Simulation summary

PBEsol gives the band of the Hf-O stretch of OH bonded to Hf (one mode per cell) at the reacting site after the step (O)2HfCl2* + H2O → (O)2HfCl(OH)* + HCl (earlier: HfCl4 binds at O-H and loses Cl as HCl, then the grafted group loses Cl as HCl to another O-H) on amorphous SiO2 slab bearing 4.1 OH per square nanometer of surface (1.5 nm² per periodic cell) (remark: one small patch, and a learned potential made the glass; the product may have lower forms) a d_avg of the bonds involved in the stretching mode of 1.900 Å.